Calculations on an ordered monolayer of the thiol C6H5F9S (R-SH → RS* + ½ H2, R = 1H,1H,2H,2H-perfluorohexyl) on bare (110)-oriented tungsten surface with r2SCAN+rVV10 on rev-vdW-DF2 geometries (remark: not checked against measurements; a small difference, which magnifies errors) yield a ΔE per added molecule (2.36 → 2.83 molecules/nm², ΔE < 0 favorable) of -2.7 eV and a ΔE per added molecule (2.83 → 3.54 molecules/nm², ΔE < 0 favorable) of -2.9 eV.
Calculations on an inhibitor layer of iodoethane (bound by EtI → C2H5* + I*) on Cu (111), bare (1.48 nm² supercell) with rev-vdW-DF2//r2SCAN+rVV10 (remark: r2SCAN+rVV10 missed its lab check on layers' densities and losses) yield a reaction energy per molecule for raising the grafting density from 0 to 0.7 nm⁻² of -1.28 eV, a reaction energy per molecule for raising the grafting density from 0.7 to 1.3 nm⁻² of -1.34 eV, a reaction energy per molecule for raising the grafting density from 1.3 to 2 nm⁻² of -1.43 eV, a reaction energy per molecule for raising the grafting density from 2 to 2.7 nm⁻² of -1.45 eV and a reaction energy per molecule for raising the grafting density from 2.7 to 3.4 nm⁻² of -0.18 eV.
With optB88-vdW//r2SCAN+rVV10, we obtain for an inhibitor layer of trimethoxy(propyl)silane (bound by Si(nPr)(OMe)3 + H* → SiC5H13O2* + CH4O) on W native oxide, modeled as a-WO3 with 4.1 OH/nm² (1.46 nm² supercell) (remark: r2SCAN+rVV10 missed its lab check on layers' densities and losses; one patch of a glass that a learned potential made) a reaction energy per molecule for raising the grafting density from 0 to 0.7 nm⁻² of -1.08 eV, a reaction energy per molecule for raising the grafting density from 0.7 to 1.4 nm⁻² of -0.80 eV, a reaction energy per molecule for raising the grafting density from 1.4 to 2 nm⁻² of -0.91 eV and a reaction energy per molecule for raising the grafting density from 2 to 2.7 nm⁻² of 0.11 eV.
With r2SCAN+rVV10 on rev-vdW-DF2 geometries, we obtain for an ordered monolayer of the thiol C18H38S (R-SH → RS* + H*, R = octadecyl, H* on a surface anion) on clean monoclinic HfO2(001) (remark: not checked against measurements; a small difference, which magnifies errors; at one density or more, includes a rearrangement of the surface) a ΔE per added molecule (2.53 → 3.79 molecules/nm², ΔE < 0 favorable) of -3.4 eV.
With BEEF-vdW on rev-vdW-DF2 geometries, we obtain for an ordered monolayer of the aminosilane C22H49NSi (O-H* + R-SiMe2(NMe2) → O-SiMe2R* + HNMe2, R = octadecyl) on α-Al2O3(0001) (hydroxylated, 15.3 μ-OH/nm²) (remark: not checked against measurements; a small difference, which magnifies errors) a ΔE per added molecule (2.04 → 2.56 molecules/nm², ΔE < 0 favorable) of -1.1 eV and a ΔE per added molecule (2.56 → 3.41 molecules/nm², ΔE < 0 favorable) of 3.4 eV.
With optB88-vdW//r2SCAN+rVV10, we obtain for an inhibitor layer of butanal (bound by butanal → C4H7O* + ½ H2) on Mo (110), bare (1.54 nm² supercell) (remark: r2SCAN+rVV10 missed its lab check on layers' densities and losses) a reaction energy per molecule for raising the grafting density from 4.6 to 5.2 nm⁻² of -0.96 eV, a reaction energy per molecule for raising the grafting density from 5.2 to 5.9 nm⁻² of -0.38 eV and a reaction energy per molecule for raising the grafting density from 5.9 to 6.5 nm⁻² of 0.15 eV.
With BEEF-vdW on rev-vdW-DF2 geometries, we obtain for an ordered monolayer of the thiol C4H10S (R-SH → RS* + ½ H2, R = butyl) on bare (111)-oriented rhodium surface (remark: not checked against measurements; a small difference, which magnifies errors) a ΔE per added molecule (4.02 → 4.60 molecules/nm², ΔE < 0 favorable) of -1.5 eV and a ΔE per added molecule (4.60 → 5.36 molecules/nm², ΔE < 0 favorable) of -1.5 eV.
Calculations on an inhibitor layer of benzotriazole (bound by benzotriazole + OH* → C6H4N3* + H2O) on methylated amorphous SiO2 with 2.8 × 10¹⁴ Si-CH3/cm² and 1.4 × 10¹⁴ OH/cm² (SiOCH model) (1.45 nm² supercell) with rev-vdW-DF2//r2SCAN+rVV10 (remark: r2SCAN+rVV10 missed its lab check on layers' densities and losses; another form might fill its gaps; one patch of a glass that a learned potential made; the full layer is unfavourable at 200 °C and 100 Pa; the slab may have a lower form; this layer may not form) yield a reaction energy per molecule for raising the grafting density from 0 to 0.7 nm⁻² of 0.31 eV and a reaction energy per molecule for raising the grafting density from 0.7 to 1.4 nm⁻² of 1.55 eV.
With optB88-vdW//r2SCAN+rVV10, we obtain for an inhibitor layer of aniline (bound by aniline + OH* → C6H6N* + H2O) on hydroxylated (0001) face of hexagonal La2O3 at an areal OH density of 10.0 nm⁻² (1.20 nm² supercell) (remark: r2SCAN+rVV10 missed its lab check on layers' densities and losses; sensitive to the site; the full layer is unfavourable at 200 °C and 100 Pa; the slab has a lower form) a reaction energy per molecule for raising the grafting density from 2.5 to 3.3 nm⁻² of 0.60 eV and a reaction energy per molecule for raising the grafting density from 3.3 to 4.2 nm⁻² of 1.02 eV.
With r2SCAN+rVV10 on rev-vdW-DF2 geometries, we obtain for an ordered monolayer of the carboxylic acid C9H18O2 (R-COOH → RCOO* + ½ H2, R = octyl) on bare (110)-oriented tantalum surface (remark: not checked against measurements; a small difference, which magnifies errors; at one density or more, a carboxylate has bent over, and binds through its carbon too) a ΔE per added molecule (3.72 → 4.35 molecules/nm², ΔE < 0 favorable) of -3.6 eV and a ΔE per added molecule (4.35 → 5.21 molecules/nm², ΔE < 0 favorable) of -1.5 eV.
With optB88-vdW on rev-vdW-DF2 geometries, we obtain for an ordered monolayer of the phosphonic acid C11H23O3P (R-PO(OH)2 → RPO3H* + H*, R = undec-10-enyl, H* on a surface anion) on bare Cu2O(111) (remark: not checked against measurements; a non-stoichiometric surface may be more stable; a small difference, which magnifies errors; at one density or more, not every molecule is bonded to the surface; at one density or more, protons moved, so the layer isn't quite the equation's product; at one density or more, includes a rearrangement of the surface) a ΔE per added molecule (3.23 → 4.84 molecules/nm², ΔE < 0 favorable) of -2.8 eV.
Calculations on an inhibitor layer of trimethylamine (bound by NMe3 → C3H8N* + ½ H2) on Ru (0001), bare (1.57 nm² supercell) with rev-vdW-DF2//r2SCAN+rVV10 (remark: r2SCAN+rVV10 missed its lab check on layers' densities and losses; its electronic state is in doubt) yield a reaction energy per molecule for raising the grafting density from 3.2 to 3.8 nm⁻² of 0.60 eV.
With rev-vdW-DF2, we obtain for an ordered monolayer of the phosphonic acid C11H25O3P (R-PO(OH)2 → RPO3H* + H*, R = undecyl, H* on a surface anion) on bare anatase TiO2(101) (remark: not checked against measurements; a small difference, which magnifies errors; at one density or more, protons moved, so the layer isn't quite the equation's product) a ΔE per added molecule (3.45 → 5.17 molecules/nm², ΔE < 0 favorable) of -2.2 eV.
Calculations on an inhibitor layer of acetylacetone (enol) (bound by Hacac + H* → C5H7O2* + H2) on Si(100) (2×1) reconstructed surface with every dimer atom capped by one H (1.18 nm² supercell) with r2SCAN+rVV10 (remark: this method missed its lab check on layers' densities and losses; this layer may not form) yield a reaction energy per molecule for raising the grafting density from 0 to 0.8 nm⁻² of -0.38 eV, a reaction energy per molecule for raising the grafting density from 0.8 to 1.7 nm⁻² of -0.36 eV, a reaction energy per molecule for raising the grafting density from 1.7 to 2.5 nm⁻² of -0.31 eV, a reaction energy per molecule for raising the grafting density from 2.5 to 3.4 nm⁻² of -0.24 eV and a reaction energy per molecule for raising the grafting density from 3.4 to 4.2 nm⁻² of 0.64 eV.
With r2SCAN+rVV10, we obtain for an inhibitor layer of 1,2,4-triazole (bound by triazole → C2H2N3* + ½ H2) on bare TiN(100) surface (1.78 nm² supercell) (remark: this method missed its lab check on layers' densities and losses) a reaction energy per molecule for raising the grafting density from 3.9 to 4.5 nm⁻² of -1.95 eV, a reaction energy per molecule for raising the grafting density from 4.5 to 5 nm⁻² of -1.56 eV, a reaction energy per molecule for raising the grafting density from 5 to 5.6 nm⁻² of -1.43 eV and a reaction energy per molecule for raising the grafting density from 5.6 to 6.2 nm⁻² of 0.89 eV.
Calculations on an inhibitor layer of CF3COOH (bound by CF3COOH + NH2* → C2O2F3* + NH3) on amorphous Si3N4 with 4.3 NH2 and 4.3 NH per nm² (1.16 nm² cell) with optB88-vdW//r2SCAN+rVV10 (remark: r2SCAN+rVV10 missed its lab check on layers' densities and losses; one patch of a glass that a learned potential made; the slab has a lower form) yield a reaction energy per molecule for raising the grafting density from 0 to 0.9 nm⁻² of -1.02 eV, a reaction energy per molecule for raising the grafting density from 0.9 to 1.7 nm⁻² of -0.74 eV, a reaction energy per molecule for raising the grafting density from 1.7 to 2.6 nm⁻² of -0.64 eV, a reaction energy per molecule for raising the grafting density from 2.6 to 3.4 nm⁻² of -0.42 eV and a reaction energy per molecule for raising the grafting density from 3.4 to 4.3 nm⁻² of -0.27 eV.
With optB88-vdW on rev-vdW-DF2 geometries, we obtain for an ordered monolayer of the phosphonic acid C10H6F17O3P (R-PO(OH)2 → RPO3H* + ½ H2, R = 1H,1H,2H,2H-perfluorodecyl) on bare (111)-oriented gold surface (remark: not checked against measurements; without the herringbone reconstruction; a small difference, which magnifies errors) a ΔE per added molecule (2.29 → 2.75 molecules/nm², ΔE < 0 favorable) of -2.0 eV and a ΔE per added molecule (2.75 → 3.43 molecules/nm², ΔE < 0 favorable) of -1.9 eV.
Calculations on an inhibitor layer of aniline (bound by aniline → aniline*) on Ir (111), bare (1.59 nm² supercell) with rev-vdW-DF2//r2SCAN+rVV10 (remark: r2SCAN+rVV10 missed its lab check on layers' densities and losses) yield a reaction energy per molecule for raising the grafting density from 0 to 0.6 nm⁻² of -2.49 eV.
Calculations on an ordered monolayer of the thiol C18H38S (R-SH → RS* + H*, R = octadecyl, H* on a surface anion) on bare GaN(10-10) surface with rev-vdW-DF2 (remark: not checked against measurements; a small difference, which magnifies errors) yield a ΔE per added molecule (2.43 → 3.04 molecules/nm², ΔE < 0 favorable) of -4.6 eV and a ΔE per added molecule (3.04 → 4.06 molecules/nm², ΔE < 0 favorable) of -4.2 eV.
Calculations on an ordered monolayer of the phosphonic acid C4H11O3P (R-PO(OH)2 → RPO3* + H2, R = butyl) on bare (0001)-oriented cobalt surface with BEEF-vdW on rev-vdW-DF2 geometries (remark: not checked against measurements; a small difference, which magnifies errors) yield a ΔE per added molecule (3.17 → 3.81 molecules/nm², ΔE < 0 favorable) of 1.3 eV and a ΔE per added molecule (3.81 → 4.76 molecules/nm², ΔE < 0 favorable) of -3.2 eV.
Calculations on an ordered monolayer of the phosphonic acid C10H6F17O3P (R-PO(OH)2 → RPO3H* + ½ H2, R = 1H,1H,2H,2H-perfluorodecyl) on bare (111)-oriented silver surface with rev-vdW-DF2 (remark: not checked against measurements; a small difference, which magnifies errors) yield a ΔE per added molecule (2.32 → 2.78 molecules/nm², ΔE < 0 favorable) of -2.0 eV and a ΔE per added molecule (2.78 → 3.47 molecules/nm², ΔE < 0 favorable) of -1.8 eV.
Calculations on an inhibitor layer of pyridine (bound by pyridine → pyridine*) on native oxide of Co metal (wurtzite CoO(0001) model, 5.7 bridging OH groups per nm²) (1.40 nm² supercell) with optB88-vdW//r2SCAN+rVV10 (remark: r2SCAN+rVV10 missed its lab check on layers' densities and losses; this layer may not form; this method nearly closes the oxide's gap) yield a reaction energy per molecule for raising the grafting density from 0 to 0.7 nm⁻² of -1.13 eV, a reaction energy per molecule for raising the grafting density from 0.7 to 1.4 nm⁻² of -1.21 eV, a reaction energy per molecule for raising the grafting density from 1.4 to 2.1 nm⁻² of -1.33 eV, a reaction energy per molecule for raising the grafting density from 2.1 to 2.8 nm⁻² of -1.52 eV and a reaction energy per molecule for raising the grafting density from 2.8 to 3.6 nm⁻² of -0.01 eV.
Calculations on an inhibitor layer of ethanol (bound by EtOH + OH* → C2H5O* + H2O) on amorphous MoO3 with 4.1 OH/nm² (model of the native oxide on Mo) (1.46 nm² supercell) with rev-vdW-DF2//r2SCAN+rVV10 (remark: r2SCAN+rVV10 missed its lab check on layers' densities and losses; one patch of a glass that a learned potential made) yield a reaction energy per molecule for raising the grafting density from 0 to 0.7 nm⁻² of -0.35 eV, a reaction energy per molecule for raising the grafting density from 0.7 to 1.4 nm⁻² of -0.14 eV, a reaction energy per molecule for raising the grafting density from 1.4 to 2 nm⁻² of -0.03 eV, a reaction energy per molecule for raising the grafting density from 2 to 2.7 nm⁻² of -0.01 eV, a reaction energy per molecule for raising the grafting density from 2.7 to 3.4 nm⁻² of -0.10 eV and a reaction energy per molecule for raising the grafting density from 3.4 to 4.1 nm⁻² of 0.42 eV.
With r2SCAN+rVV10, we obtain for an inhibitor layer of ethanol (bound by EtOH → C2H5O* + ½ H2) on Pt (111), bare (1.67 nm² supercell) (remark: this method missed its lab check on layers' densities and losses) a reaction energy per molecule for raising the grafting density from 0 to 0.6 nm⁻² of -0.68 eV, a reaction energy per molecule for raising the grafting density from 0.6 to 1.2 nm⁻² of -0.78 eV, a reaction energy per molecule for raising the grafting density from 1.2 to 1.8 nm⁻² of -0.81 eV, a reaction energy per molecule for raising the grafting density from 1.8 to 2.4 nm⁻² of -0.56 eV, a reaction energy per molecule for raising the grafting density from 2.4 to 3 nm⁻² of -0.63 eV and a reaction energy per molecule for raising the grafting density from 3 to 3.6 nm⁻² of -0.72 eV.